When Fe2PtPd4Ni5 in Pm is calculated with SCAN, the calculated band-gap energy is 0.0 eV.
When UBi2O6 in P-3m1 is calculated with MS0, the volume is 14 Å3/atom.
When Ga4Al3N3As4 in Imm2 (+1% biaxial strain in the (010) plane) is calculated with PET-OMat-S (machine-learned potential), the strain energy is 1.897 meV/atom and the mean in-plane normal stress in the tension-positive convention is 1.719 GPa.
We ran vdW-DF on Hg2ZnSeTe2 in P3m1 (at 6 GPa) and found that its volume is 30 Å3/atom.
We ran HSE06 on Si2CN4 in Aea2 and found that its calculated band-gap energy is 5.8 eV.
When stannite Cu2MnSnS4 (-1% uniaxial strain along [001]) is calculated with MACE-MPA-0 (machine-learned potential), the strain energy is 0.224 meV/atom and the uniaxial stress (+ tensile, − compressive) is -0.349 GPa.
We ran SevenNet-l3i5 (machine-learned potential) on CuAlF6 in P-3 and found that its volume is 12 Å3/atom.
When CaLa2GeO6 in R-3 is calculated with HSE06, the volume is 13 Å3/atom.